## Sc3AlN4 (Pm-3m)
LDA results
highest zone-centre vibration of the computed cell: 572.4 cm⁻¹
energy of mixing from ScN and AlN in the Fm-3m structure: 129.1 meV/atom

## B3 aluminum arsenide
PET-OMAD-S (machine-learned potential) results
highest zone-centre vibration of the computed cell: 374.2 cm⁻¹

## Sn3Ge3Se3TeS2 (Amm2, No. 38)
PET-OMAD-S (machine-learned potential) results
highest zone-centre vibration of the computed cell: 221.5 cm⁻¹

## Ga6Se3Te2S, sheet
MACE-MPA-0+D3(BJ) (machine-learned potential) results
highest zone-centre vibration of the computed cell: 288.9 cm⁻¹

## MgZn3O4 (Pm-3m, No. 221)
GGA-PBE results
highest zone-centre vibration of the computed cell: 455.8 cm⁻¹
energy of mixing from MgO and ZnO in the Fm-3m structure: -4.057 meV/atom

## CaZnC2O6 (R-3, No. 148)
GGA-PBEsol results
highest zone-centre vibration of the computed cell: 1413 cm⁻¹
energy of mixing from CaCO3 and ZnCO3 in the R-3c structure: 0.966 meV/atom

## Si7Ge (P-43m)
LDA results
highest zone-centre vibration of the computed cell: 508.6 cm⁻¹
energy of mixing from Si and Ge in the Fd-3m structure: 4.206 meV/atom

## InAl3As2P2 (C2, No. 5)
GGA-PBEsol results
highest zone-centre vibration of the computed cell: 428.8 cm⁻¹
energy of mixing from InAl3P4 and InAl3As4 in the I-42m structure: 2.728 meV/atom

## α-potassium bifluoride
GGA-PBEsol results
highest zone-centre vibration of the computed cell: 1641 cm⁻¹

## Ti3VO8 (Cm, No. 8)
PET-OMat-S (machine-learned potential) results
highest zone-centre vibration of the computed cell: 864.7 cm⁻¹
energy of mixing from VO2 and TiO2 in the C2/m structure: 8.701 meV/atom

## HfSTe, sheet
GGA-PBEsol results
highest zone-centre vibration of the computed cell: 293.6 cm⁻¹

## HfTi3S2O6 (C2/m, No. 12)
SevenNet-l3i5 (machine-learned potential) results
highest zone-centre vibration of the computed cell: 720.8 cm⁻¹

## Ge4BiSb3Te10 (Pm, No. 6)
MACE-MPA-0 (machine-learned potential) results
highest zone-centre vibration of the computed cell: 159.5 cm⁻¹
energy of mixing from Ge2Sb2Te5 and Ge2Bi2Te5 in the Cm structure: 0.473 meV/atom

## InGa2Sn3 (I-4m2, No. 119)
PET-OMAD-S (machine-learned potential) results
highest zone-centre vibration of the computed cell: 161.1 cm⁻¹

## Ge4SSeTe2 (Pmm2, No. 25)
SevenNet-l3i5 (machine-learned potential) results
highest zone-centre vibration of the computed cell: 250.0 cm⁻¹

## Sr4ZrSn3O12 (P4/m, No. 83)
GGA-PBE results
highest zone-centre vibration of the computed cell: 746.5 cm⁻¹